When GaCoEr in Pnma is calculated with r²SCAN, the density of electronic states at εF is 0.61 per eV per atom.
We ran r²SCAN on Ir2V4CN in P-3m1 and found that its density of electronic states at εF is 0.52 per eV per atom.
When SrCeTi2O6 in I-42m is calculated with r2SCAN+U, the density of electronic states at εF is 0.22 per eV per atom.
When Ir3Ca2O9 in Im-3 is calculated with r²SCAN, the density of electronic states at εF is 0.23 per eV per atom.